DFT results

Li<sub>5</sub>Co<sub>2</sub>MnO<sub>8</sub> (#1); r2SCAN+U; valence-band hole effective mass at an angle of 10° to a 6.4 m_e; hole effective mass at 10° from the c axis 11 m_e; effective mass of holes at 2° to the ac-plane normal 23 m_e
Rb2IBr8 (P-1); r2SCAN+rVV10; hole effective mass along a direction 10° from [101] 3.8 m_e; effective hole mass along a direction 14 degrees from the crystallographic b axis 14 m_e; hole effective mass along a direction 25° from [10−1] 20 m_e
RaCoIO<sub>6</sub> (#149); DFT (r2SCAN); basal-plane hole effective mass 13 m_e; m<sub>h</sub>* along c 16 m_e
Rb<sub>2</sub>MnSnS<sub>4</sub> (#82); r2SCAN+rVV10; basal-plane hole effective mass 16 m_e; m<sub>h</sub>* along c 8.6 m_e